Ga7P3As3Sb in R3m, -1.2% uniaxial strain along [0001] by r2SCANh -> atomic volume 22.2 Å3/atom
SrSn₂Sb₂ in R3̄m by DFT (r2SCAN) -> atomic volume 38.5 Å3/atom
ordered In₀.₂₅Ga₀.₇₅As₀.₂₅Sb₀.₇₅ in Cm by hybrid DFT (HSE06) -> atomic volume 23.3 Å3/atom
CdTi₂Mo in P4/mmm by vdW-DF3-opt2 -> atomic volume 17.0 Å3/atom
SrN₆ in Fddd by PET-MAD-S 1.6 (machine-learned potential) -> atomic volume 15.0 Å3/atom
MoNbAl6 in Cmmm by DFT (PBEsol) -> atomic volume 15.2 Å3/atom
MgGeS₂ in R3̄m by DFT (r2SCAN) -> atomic volume 18.9 Å3/atom
Mg₃TaRh₄ in R3̄m by PET-MAD-S 1.6 (machine-learned potential) -> atomic volume 15.0 Å3/atom
NbAg5 in P4/mmm by vdW-DF3-opt1 -> atomic volume 16.8 Å3/atom
ordered AlP₀.₂₅As₀.₂₅Sb₀.₅ in R3m by PET-MAD-S 1.6 (machine-learned potential) -> atomic volume 25.5 Å3/atom
SrPtSeO₆ in P312 by r2SCAN+D3(BJ)-ATM -> atomic volume 13.2 Å3/atom
Mn₃Ge in I4/mmm, biaxially strained by +1% in the (100) plane by DFT (r2SCAN) (remark: not the ground state) -> atomic volume 13.3 Å3/atom
Au₃CuAg₂ in C2/m, uniaxial strain ε = +1.5% along [010] by DFT (PBEsol) -> atomic volume 16.0 Å3/atom
Ca₂HfSe₄ in I4/mmm by OFR2 -> atomic volume 27.1 Å3/atom
Ga6BAs7 in R3m by hybrid DFT (HSE06) -> atomic volume 21.6 Å3/atom
Ca₄PI₅ in C2/m by MS0 -> atomic volume 36.9 Å3/atom